compound; theory; remark; result
amorphous La0.5Ta0.5O2; r²SCAN+rVV10; a learned potential made the glass; "mean Born charge (La) 4.34 e; mean Born charge (O) -2.48 e; mean Born charge (Ta) 5.56 e"
amorphous Ge35S65; r²SCAN+rVV10; a learned potential made the glass; "mean Born charge (Ge) 2.50 e; mean Born charge (S) -1.35 e"
amorphous Ta0.51Hf0.49O2.255; r²SCAN+rVV10; a learned potential made the glass; "mean Born charge (Hf) 5.20 e; mean Born charge (O) -2.49 e; mean Born charge (Ta) 6.02 e"
amorphous Ti0.75La0.25O1.875; r²SCAN+rVV10; a learned potential made the glass; "mean Born charge (La) 4.47 e; mean Born charge (O) -2.57 e; mean Born charge (Ti) 4.93 e"
amorphous Al0.5Ta0.5O2; r²SCAN+rVV10; a learned potential made the glass; "mean Born charge (Al) 3.11 e; mean Born charge (O) -2.14 e; mean Born charge (Ta) 5.45 e"
amorphous SiBAlOxNy (Si:B:Al = 60:22:18, O:N = 59:41); r²SCAN+rVV10; a learned potential made the glass; "mean Born charge (Al) 2.72 e; mean Born charge (B) 2.08 e; mean Born charge (N) -2.10 e; mean Born charge (O) -1.78 e; mean Born charge (Si) 3.19 e"
amorphous In0.53Ga0.18Zn0.15Sn0.14O1.495; r²SCAN+rVV10; a learned potential made the glass; "mean Born charge (Ga) 2.98 e; mean Born charge (In) 3.28 e; mean Born charge (O) -2.11 e; mean Born charge (Sn) 4.02 e; mean Born charge (Zn) 2.17 e"
amorphous Hf37La31Al25Ba7 oxide; r²SCAN+rVV10; a learned potential made the glass; "mean Born charge (Al) 2.79 e; mean Born charge (Ba) 2.80 e; mean Born charge (Hf) 4.70 e; mean Born charge (La) 4.12 e; mean Born charge (O) -2.38 e"
amorphous Hf0.31Al0.3Ti0.21Y0.18O1.76; r²SCAN+rVV10; a learned potential made the glass; "mean Born charge (Al) 3.01 e; mean Born charge (Hf) 4.89 e; mean Born charge (O) -2.32 e; mean Born charge (Ti) 4.53 e; mean Born charge (Y) 3.88 e"
amorphous Al45Y24Si19Hf12 oxide; r²SCAN+rVV10; a learned potential made the glass; "mean Born charge (Al) 2.81 e; mean Born charge (Hf) 4.52 e; mean Born charge (O) -2.00 e; mean Born charge (Si) 3.24 e; mean Born charge (Y) 3.69 e"
amorphous Sn0.6Zn0.4O1.6; r²SCAN+rVV10; a learned potential made the glass; "mean Born charge (O) -2.08 e; mean Born charge (Sn) 4.06 e; mean Born charge (Zn) 2.22 e"
amorphous Si0.94Zn0.06O1.94; r²SCAN+rVV10; "a learned potential made the glass; the cells have voids"; "mean Born charge (O) -1.60 e; mean Born charge (Si) 3.19 e; mean Born charge (Zn) 1.77 e"
amorphous Si60Sr24Ca16 oxide; r²SCAN+rVV10; a learned potential made the glass; "mean Born charge (Ca) 2.34 e; mean Born charge (O) -1.75 e; mean Born charge (Si) 3.07 e; mean Born charge (Sr) 2.43 e"
amorphous Zr62La38 oxide; r²SCAN+rVV10; a learned potential made the glass; "mean Born charge (La) 4.23 e; mean Born charge (O) -2.58 e; mean Born charge (Zr) 4.95 e"
amorphous Ge0.73Ga0.18Ta0.09O1.955; r²SCAN+rVV10; a learned potential made the glass; "mean Born charge (Ga) 2.85 e; mean Born charge (Ge) 3.37 e; mean Born charge (O) -1.76 e; mean Born charge (Ta) 5.17 e"
amorphous Ti0.88Hf0.12O2; r²SCAN+rVV10; a learned potential made the glass; "mean Born charge (Hf) 5.58 e; mean Born charge (O) -2.68 e; mean Born charge (Ti) 5.32 e"